Calculated properties

| compound | symmetry | system | method | remark | ΔE$_{sub}$ [eV] |
|---|---|---|---|---|---|
| ordered HfSnS$_{2.5}$Se$_{1.5}$ | P3m1 | In-on-Sn substitution (next to 3 S and 3 Se), 1 in every 6 substituted | MACE-MPA-0+D3(BJ) (machine-learned potential) | - | 0.32 |
| Sn$_3$Ag$_5$Pd$_4$ | P3m1 | Li-on-Ag substitution (site 2 of 5), 1 in every 20 substituted | HSE06 hybrid DFT | - | -0.68 |
| MoZr$_5$ | P4/mmm | Ta-on-Zr substitution (next to 4 Mo and 9 Zr), 1 in every 20 substituted | HSE06 hybrid DFT | doubtful: the cells may differ in a second way, such as a distortion that only some of them made, so their differences needn't come from the stated change | -0.31 |
| KLaSiS4 | P21 | Pb substituting for K, 1 in 4 | r2SCAN meta-GGA | - | 3.37 |